Simulation summary

compound  case  method  Pt–Cl distance (bond broken in the reaction) [Å]  Mayer bond order (MBO) of the Pt–Cl bond cleaved during the reaction  H–O distance (bond broken in the reaction) [Å]  Mayer bond order (MBO) of the H–O bond cleaved during the reaction  Pt–O distance (bond formed in the reaction) [Å]  Pt-O Mayer bond order (bond formed by the reaction)
pre-reactive complex in the gas-phase reaction of PtCl2(CO)2 with CH3C(O)OH forming Pt(CH3C(O)O)Cl(CO)2 and HCl  singlet  ωB97X-D3(BJ)  2.30  0.73  0.98  0.91  3.20  0.04